Simulation summary

The recoil ejection of ZnCl from the surface of initially bare amorphous InGaZnO4, then with 7.7 HCl per nm² added (outward-normal kick to the whole ZnCl group incl. shared ligands, 1 Zn-O, 2 Zn-Cl and 1 Cl-Zn bonds to the surface, Zn 0.91 Å below the highest atom, 1.16 nm² cell, 0 K) was studied in r2SCAN molecular dynamics (remark: not checked against measurements; may be off, as the trajectory didn't conserve energy well; a learned potential made the glass), where its estimated asymptotic outward kinetic energy of ZnCl2 for an initial recoil energy of 5.208 eV equals 0.09 eV.